Simulation summary

| Crystal | Space group | Theory | Result |
|---|---|---|---|
| YAg2SbS4 | P2/m | DFT-r2SCAN | electron density-of-states effective mass 0.39 mₑ; effective DOS N_c (T = 300 K) 6e+18 per cm³; energy distance from the lowest conduction band to the next 1.19 eV; hole effective mass 0.25 mₑ; density of states effective mass of holes 0.38 mₑ; N_v at room temperature 5.9e+18 per cm³ |
| Li8IrO6 | R-3 | DFT-r2SCAN | electron density-of-states effective mass 5.6 mₑ; effective DOS N_c (T = 300 K) 3.3e+20 per cm³; ΔE to next CB (same spin) 2.74 eV; hole effective mass 10 mₑ; density of states effective mass of holes 16 mₑ; N_v at room temperature 1.6e+21 per cm³ |
| CsSrNbS4 | P21/m | r²SCAN+rVV10 | electron density-of-states effective mass 1.9 mₑ; effective DOS N_c (T = 300 K) 6.5e+19 per cm³; energy distance from the lowest conduction band to the next 0.23 eV; hole effective mass 1.5 mₑ; density of states effective mass of holes 3.6 mₑ; N_v at room temperature 1.7e+20 per cm³ |
| K3Ce2YSe6 | C2/m | r²SCAN+rVV10 | electron density-of-states effective mass 9.9 mₑ; effective DOS N_c (T = 300 K) 7.8e+20 per cm³; ΔE to next CB (same spin) 0.00 eV; density of states effective mass of holes 32 mₑ; N_v at room temperature 4.6e+21 per cm³; valence-band separation E_v1 − E_v2 within the VBM spin channel 1.52 eV |
| BaCaPuO6 | P-31c | DFT-r2SCAN | electron density-of-states effective mass 36 mₑ; effective DOS N_c (T = 300 K) 5.5e+21 per cm³; energy distance from the lowest conduction band to the next 0.00 eV; hole effective mass 7.9 mₑ; density of states effective mass of holes 10 mₑ; N_v at room temperature 8e+20 per cm³ |
| C16H16Cl2N2O3 | P-1 | r²SCAN+rVV10 | electron density-of-states effective mass 13 mₑ; effective DOS N_c (T = 300 K) 1.2e+21 per cm³; energy distance from the lowest conduction band to the next 0.00 eV; hole effective mass 24 mₑ; density of states effective mass of holes 9.2 mₑ; N_v at room temperature 7e+20 per cm³ |
| TlNpSe2Cl | P21/m | r²SCAN+rVV10 | electron density-of-states effective mass 11 mₑ; effective DOS N_c (T = 300 K) 9.3e+20 per cm³; ΔE to next CB (same spin) 0.00 eV; hole effective mass 2.4 mₑ; density of states effective mass of holes 3.8 mₑ; N_v at room temperature 1.9e+20 per cm³ |
| α-PbBiVO5 | - | DFT-r2SCAN | electron density-of-states effective mass 9.9 mₑ; effective DOS N_c (T = 300 K) 7.8e+20 per cm³; energy distance from the lowest conduction band to the next 0.07 eV; hole effective mass 2.3 mₑ; density of states effective mass of holes 2.3 mₑ; N_v at room temperature 9e+19 per cm³ |
| K3Re2NCl10 | I4/mmm | r²SCAN+rVV10 | electron density-of-states effective mass 3.7 mₑ; effective DOS N_c (T = 300 K) 1.8e+20 per cm³; ΔE to next CB (same spin) 0.03 eV; hole effective mass 8.0 mₑ; density of states effective mass of holes 8.4 mₑ; N_v at room temperature 6.1e+20 per cm³ |
| Ga7BN8 | Cm | DFT-r2SCAN | electron density-of-states effective mass 0.23 mₑ; effective DOS N_c (T = 300 K) 2.7e+18 per cm³; energy distance from the lowest conduction band to the next 1.50 eV; hole effective mass 1.7 mₑ; density of states effective mass of holes 2.6 mₑ; N_v at room temperature 1e+20 per cm³ |
| NaScAs2O7 | C2 | DFT-r2SCAN | electron density-of-states effective mass 0.57 mₑ; effective DOS N_c (T = 300 K) 1.1e+19 per cm³; energy distance from the lowest conduction band to the next 1.09 eV; hole effective mass 4.3 mₑ; density of states effective mass of holes 6.3 mₑ; N_v at room temperature 4e+20 per cm³ |
| ordered Rb0.5K1.5CrO4 | P-3m1 | DFT-r2SCAN | electron density-of-states effective mass 9.6 mₑ; effective DOS N_c (T = 300 K) 7.5e+20 per cm³; energy distance from the lowest conduction band to the next 0.04 eV; hole effective mass 9.5 mₑ; density of states effective mass of holes 13 mₑ; N_v at room temperature 1.1e+21 per cm³ |